Simulation summary

[HSE06@PBE] Zr2GeSiO8 [C2]: theoretical E_g = 6.35 eV
[HISS] MnAsSe [P21/c]: theoretical E_g = 0.00 eV
[evGW0@PBEsol] CuAuAl2Se4 [I-4]: theoretical E_g = 1.52 eV
[HSE12s] PbMn2Cl6 [P-31m]: theoretical E_g = 4.55 eV
[DFT-LDA] HfCuZn [P-6m2]: theoretical E_g = 0.00 eV
[GAM] beta-RbCrCl3 (remark: not the ground state; doubtful: the cells may differ in a second way, such as a distortion that only some of them made, so their differences needn't come from the stated change): theoretical E_g = 0.23 eV
[HSE06 hybrid DFT] SrPdIn [P-62m]: theoretical E_g = 0.00 eV
[TASK] Ti4MoC4 [I4/m]: theoretical E_g = 0.00 eV
[HSE06 hybrid DFT] HfZrNb2Si2 [I4mm], (100) surface, 7.6 Å film: theoretical E_g = 0.00 eV
[HSEsol] ordered Cd0.5Zn0.5O [P1]: theoretical E_g = 1.37 eV
[HSE03] Sc2Ge [P4/nmm]: theoretical E_g = 0.00 eV
[DFT (PBEsol)] CsAuTeSe2 [C2/c]: theoretical E_g = 0.54 eV
[PBEsol+DMFT] Fe2CoPt [I-4m2], (100) surface plane, d_slab = 5.4 Å: theoretical E_g = 0.00 eV
[r2SCAN meta-GGA] Li3SbO4 [P2/c], (110) surface plane, d_slab = 7.6 Å: theoretical E_g = 1.98 eV
[M06-SX] Bi4SSeTe4 [Cm]: theoretical E_g = 1.32 eV
[HSE12] SrGaAlSe4 [P4/nbm], (101) surface, 4.8 Å film: theoretical E_g = 3.58 eV
[PBEsol+DMFT] YMn2Si2 [I4/mmm], (100) surface plane, d_slab = 3.8 Å: theoretical E_g = 0.00 eV
[DFT (PBEsol)] HgBiAs, (11-20)-oriented film, ≈8 Å thick, Hg → Cd substitution at the outermost Hg sites: theoretical E_g = 0.19 eV
[DFT (PBEsol)] Hf2NbGe [P4/mmm], (110) surface plane, d_slab = 9.8 Å: theoretical E_g = 0.00 eV
[HISS] FeMo3B4 [Pm]: theoretical E_g = 0.00 eV
[r²SCAN+SOC] SrPd4Si2 [P42/mnm], (001) surface plane, d_slab = 9.4 Å: theoretical E_g = 0.00 eV
[optB86b-vdW] Y2Pt4InGa [P-3m1]: theoretical E_g = 0.00 eV
[TPSSh] RuAgAuO5 [Imm2]: theoretical E_g = 1.32 eV
[HSE06 hybrid DFT] ordered CdS0.6Te0.4 [Imm2], (100) surface plane, d_slab = 8.6 Å: theoretical E_g = 2.43 eV; vs experiment: CdS0.6Te0.4 (alloy): optical gap = 1.54 eV (film, direct allowed transition, Tauc plot)